## orthorhombic La$_{4}$NiO$_{8}$(001) surface (Cmmm, #65), non-spin-polarized
r2SCAN+U+rVV10 results
remark: may be polar
surface formation energy: 1.35 J/m²

## orthorhombic LaGeBi(130) surface (Cmcm, #63)
r2SCAN+rVV10 results
surface formation energy: 0.88 J/m²

## Sr3Au4Al4 (I-43m), (211) surface
r2SCAN results
surface formation energy: 0.88 J/m²

## MnFeP2 (Pmc21), (102) surface
r2SCAN results
surface formation energy: 1.39 J/m²

## cubic Sc$_{6}$Pd$_{7}$Ga$_{16}$(210) surface (Fm-3m, #225)
r2SCAN results
surface formation energy: 1.19 J/m²

## cubic Sc$_{2}$OsIr(110) surface (Fm-3m, #225)
r2SCAN results
surface formation energy: 2.27 J/m²

## Nb4AlSb2 (I4/mcm), (110) surface
r2SCAN results
surface formation energy: 1.29 J/m²

## cubic NiGaSn(110) surface (F-43m, #216), non-spin-polarized
r2SCAN results
surface formation energy: 1.05 J/m²

## rhombohedral La$_{3}$MoO$_{6}$(0001) surface (R-3, #148)
r2SCAN+U results
remark: perhaps lowered by a distortion
surface formation energy: 1.03 J/m²

## orthorhombic Ba$_{2}$La$_{2}$Se$_{5}$(010) surface (Cmce, #64)
r2SCAN+rVV10 results
surface formation energy: 0.71 J/m²

## tetragonal Nb$_{4}$VZnSb$_{2}$(211) surface (I4/mcm, #140)
r2SCAN results
surface formation energy: 1.81 J/m²

## triclinic Zr$_{3}$V(P$_{2}$O$_{7}$)$_{4}$(001) surface (P1, #1)
r2SCAN results
surface formation energy: 0.85 J/m²